Formula & Symmetry & Case & measured & Theory & Remark & net spin moment [Bohr magnetons per atom] \\
\hline
InMn$_{2}$Ta & #123 & FM state & - & r²SCAN & - & 1.35 \\
VSi4C5 & R3m & on the lattice of HfSi4C5 & - & r²SCAN & - & 0.10 \\
Cu$_{2}$USr$_{2}$S$_{5}$ & #12 & +2% [001] uniaxial strain & - & HISS & - & 0.20 \\
Co$_{2}$Mn$_{2}$TiZr & #7 & - & - & r²SCAN & doubtful & 0.88 \\
γ′-Co$_{3}$Ti & - & +1.5% [111] uniaxial strain & - & GGA-PBEsol & doubtful & 0.65 \\
Fe$_{2}$B & #140 & - & saturation moment per atom = 1.27 μB (CuAl2 type) & TM & - & 1.26 \\
NiPt$_{3}$ & #123 & +0.8% [001] uniaxial strain & - & WC & - & 0.34 \\
Pd$_{3}$Mn$_{2}$Ge & #164 & under 6 GPa & - & GGA-PBEsol & - & 1.40 \\
ZnV$_{3}$ & #221 & at the lattice parameters of V$_{3}$Ag & - & LAK & - & 0.51 \\
Zn$_{6}$Au$_{2}$CoTa$_{3}$ & #65 & - & - & r²SCAN & not the ground state & 0.13 \\
CuCoFe$_{2}$B$_{4}$ & #44 & -2.4% [100] uniaxial strain & - & r²SCAN & - & 0.27 \\
In$_{12}$Mn & #204 & under 2 GPa & - & vdW-DF-cx & - & 0.26 \\